Calculated properties

gaseous TeH(SiMe3), name: hydrido(trimethylsilyl)tellurium by ωB97M-V//ωB97X-D3(BJ) (remark: not checked against measurements; the ion is at best metastable) -> adiabatic electron affinity EA_ad -0.27 eV, anion VDE 1.39 eV
gaseous AlH2(NiPr2), name: (diisopropylamido)dihydridoaluminium by ωB97M-V//ωB97X-D3(BJ) (remark: not checked against measurements; the ion is at best metastable) -> adiabatic electron affinity EA_ad -0.13 eV, anion VDE 0.55 eV
gaseous iPr-amd, name: the neutral radical of the N,N'-diisopropylacetamidinato ligand by r²SCAN-D4//ωB97X-D3(BJ) (remark: this method's mean absolute error is over its lab check's limit) -> adiabatic electron affinity EA_ad 1.79 eV
gaseous BCl3(NHMe2), name: trichloro(dimethylamine)boron by ωB97M-V//ωB97X-D3(BJ) (remark: not checked against measurements; the ion is at best metastable; a dipole-bound anion wouldn't show in this basis) -> adiabatic electron affinity EA_ad (anion fragments into a weakly bound complex) -0.62 eV
gaseous Hf(OH), name: hydroxohafnium by B2GP-PLYP-D3(BJ)//ωB97X-D3(BJ) (remark: not checked against measurements; more diffuse functions might bind the anion more; the ion is at best metastable) -> adiabatic electron affinity EA_ad -0.12 eV
gaseous SiH3CH2SiH2 by ωB97M-V//ωB97X-D3(BJ) (remark: not checked against measurements) -> adiabatic electron affinity EA_ad 1.50 eV
gaseous BMe(NEtMe), name: (ethylmethylamido)(methyl)boron by PBE0-D3(BJ)//ωB97X-D3(BJ) (remark: not checked against measurements; more diffuse functions might bind the anion more; the ion is at best metastable) -> adiabatic electron affinity EA_ad -0.25 eV, anion VDE -0.03 eV
gaseous CHFCHCF2 by ωB97M-V//ωB97X-D3(BJ) (remark: not checked against measurements) -> adiabatic electron affinity EA_ad 0.86 eV